Calculations on tetragonal AsLaZr [I4/mmm] with r2SCAN yield a net spin moment of 0.0 μB per atom.
Calculations on monoclinic GePbS₃ [P2₁/c] with PBE yield a net spin moment of 0.0 μB per atom.
Calculations on hexagonal BBaLuO₄ [P6̄] with r2SCAN yield a net spin moment of 0.0 μB per atom.
Calculations on orthorhombic Li₂MnO₃ [Fddd] with r²SCAN+U yield a net spin moment of 0.5 μB per atom.
With r2SCAN, we obtain for tetragonal Co₂InSc₂ [P4/mbm] a net spin moment of 0.4 μB per atom.
With r²SCAN+rVV10, we obtain for rhombohedral Ge₂LaLi₅ [R3̄m] a net spin moment of 0.0 μB per atom.
With HSE06, we obtain for KYBe2F8 [I-4m2] a net spin moment of 0.0 μB per atom.
With r²SCAN+rVV10, we obtain for orthorhombic CuGd₂RbSe₄ [Cmcm] a net spin moment of 0.0 μB per atom.
With PBEsol, we obtain for hexagonal CdZnZr [P6₃/mmc] a net spin moment of 0.0 μB per atom.
Calculations on orthorhombic CoGe₂Lu [Cmcm] with r2SCAN yield a net spin moment of 0.0 μB per atom.
Calculations on rhombohedral Be₂Ca₄Pd₃Pt₃ [R3̄m] with r2SCAN yield a net spin moment of 0.0 μB per atom.
With r²SCAN+rVV10, we obtain for tetragonal CsF₃OV [P42₁2] a net spin moment of 0.0 μB per atom.
Calculations on monoclinic HKSe [P2₁/m] with r2SCAN yield a net spin moment of 0.0 μB per atom.
Calculations on cubic Al₁₂Mg₁₆Pm [I4̄3m] with r2SCAN (remark: 4f moments left out) yield a net spin moment of 0.0 μB per atom.
Calculations on tetragonal Fe₂O₆Sb [P4₂nm] with r2SCAN yield a net spin moment of 0.0 μB per atom.
Calculations on hexagonal BiCsRb₂ [P6₃mc] with r²SCAN+rVV10 yield a net spin moment of 0.0 μB per atom.